silver gallium ditelluride (I4̄2d), Li incorporated on the Ag sublattice (LiAg), substitution level 1/8 by MACE-MPA-0 (machine-learned potential) -> substitution energy -1.31 eV
tetragonal Pt₃Al (P4/mbm), W incorporated on the Pt sublattice (WPt) (site 3 of 3), substitution level 1/24 by AM05 (remark: doubtful: it includes the strain energy of another functional's geometry) -> substitution energy 1.06 eV
Pd₃In₂S₂ (R3̄m), N incorporated on the S sublattice (NS), substitution level 1/8 by GGA-PBEsol -> substitution energy 2.34 eV
Ba2GaBi5 (I4mm), In substituting for Ga, 1 in 4 by optB88-vdW (remark: doubtful: it includes the strain energy of another functional's geometry) -> substitution energy -0.24 eV
BaNb2O6 (Pbam), Ru substituting for Nb, 1 in 8 by r2SCAN+D3(BJ)-ATM -> substitution energy 7.05 eV
YAg8Al4 (C2/m), Tl substituting for Al, 1 in 8 by PET-OMat-S (machine-learned potential) -> substitution energy 1.43 eV
Sc₄IrCo₂ (R3̄m), Zn incorporated on the Co sublattice (ZnCo), substitution level 1/8 by GGA-PBEsol -> substitution energy -0.25 eV
In3Ga3Al2P8 (P222), B substituting for Al, 1 in 4 by SevenNet-l3i5+D3(BJ) (machine-learned potential) -> substitution energy 1.70 eV
Fe₅Al₂Si (Fmmm), In incorporated on the Si sublattice (InSi), substitution level 1/4 by SevenNet-l3i5 (machine-learned potential) -> substitution energy 2.74 eV
HfZrCS (P6̄m2), Ge incorporated on the C sublattice (GeC), substitution level 1/8 by GGA-PBEsol -> substitution energy 2.62 eV
Pt₂Ag (P3), Co incorporated on the Pt sublattice (CoPt) (site 1 of 4), substitution level 1/24 by GGA-PBEsol -> substitution energy 0.54 eV
Ca2SnO4 (Pbam), Na substituting for Sn, 1 in 4 by r2SCAN+D3(BJ) -> substitution energy 6.96 eV
stannite copper zinc tin selenide, O incorporated on the Se sublattice (OSe), substitution level 1/16 by MACE-MPA-0+D3(BJ) (machine-learned potential) -> substitution energy -0.96 eV
Sr₂Cu (I4/mcm), Mn incorporated on the Cu sublattice (MnCu), substitution level 1/8 by r²SCAN -> substitution energy 0.46 eV
α-germanium(II) selenide, C incorporated on the Se sublattice (CSe), substitution level 1/16 by mBEEF (remark: doubtful: it includes the strain energy of another functional's geometry) -> substitution energy 3.56 eV
BeCd₃O₄ (Pmn2₁), Cu incorporated on the Cd sublattice (CuCd) (site 2 of 2), substitution level 1/12 by SevenNet-l3i5 (machine-learned potential) -> substitution energy 1.60 eV
Sr2Zn2Sb2O (P63/mmc), B substituting for Zn, 1 in 12 by r2SCAN+D3(BJ) (remark: doubtful: it includes the strain energy of another functional's geometry) -> substitution energy 2.07 eV
dimagnesium silicate (Cmc2₁), Se incorporated on the Mg sublattice (SeMg) (6-fold site), substitution level 1/20 by r²SCAN -> substitution energy 8.69 eV
chalcopyrite ZnGeP2 (I-42d), Ir substituting for Ge, 1 in 8 by MACE-MPA-0 (machine-learned potential) -> substitution energy 0.07 eV
ZrCu₂Ga (Fm3̄m), Hg incorporated on the Ga sublattice (HgGa), substitution level 1/8 by r²SCAN (remark: doubtful) -> substitution energy 0.54 eV
ScTi3 (P63/mmc), Hf substituting for Sc, 1 in 6 by GGA-PBEsol -> substitution energy -0.22 eV
NaLiBa₂H₆ (P4/mmm), Ca incorporated on the Na sublattice (CaNa), substitution level 1/4 by LDA (remark: doubtful: it includes the strain energy of another functional's geometry) -> substitution energy 0.14 eV
A15 Mo₃Ge, Au incorporated on the Mo sublattice (AuMo), substitution level 1/24 by r²SCAN -> substitution energy 2.69 eV
Ge₄Si₃ (Cm), In incorporated on the Ge sublattice (InGe) (site 6 of 8), substitution level 1/24 by GGA-PBEsol (remark: doubtful) -> substitution energy 0.79 eV
Y₂CuGa (P4/mmm), Hg incorporated on the Ga sublattice (HgGa), substitution level 1/8 by GGA-PBEsol -> substitution energy 0.20 eV
TaNb₂Rh₃ (P4/mmm), vanadium incorporated on the Ta sublattice, substitution level 1/4 by r2SCAN+rVV10 -> substitution energy 0.22 eV
β-molybdenum diboride, Cl incorporated on the B sublattice (ClB) (site 2 of 2), substitution level 1/16 by GGA-PBEsol -> substitution energy 9.01 eV
HfPtAl (P-62m), Pd substituting for Pt (next to 3 Al and 6 Hf), 1 in 9 by rMS-RPBEl (remark: doubtful: it includes the strain energy of another functional's geometry) -> substitution energy 0.91 eV
NaSeAsS (Cc), Rb substituting for Na, 1 in 8 by MACE-MPA-0+D3(BJ) (machine-learned potential) -> substitution energy 0.45 eV
CaY3Ni8 (Cm), Fe substituting for Ni (site 3 of 4), 1 in 24 by SevenNet-0 (machine-learned potential) -> substitution energy 0.63 eV
YSc₄Hf (Amm2), Ti incorporated on the Y sublattice (TiY), substitution level 1/6 by MACE-MPA-0 (machine-learned potential) -> substitution energy 0.30 eV
V₂GaC (P6₃/mmc), Mg incorporated on the vanadium sublattice (Mg_V), substitution level 1/16 by r²SCAN -> substitution energy 1.82 eV